Compound, Symmetry, Method, Volume [Å³/atom]
Cu-Pd-Au-Sn compound CuPd5AuSn, Amm2, PET-MAD-S 1.6 (machine-learned potential), 16
Ir-Co compound Ir2Co5, C2/m, r2SCAN meta-GGA, 12
BeCdSe2, Pmc21, SevenNet-l3i5 (machine-learned potential), 23
titanium tantalum germanide (Ti2TaGe6), C222, DFT (PBEsol), 16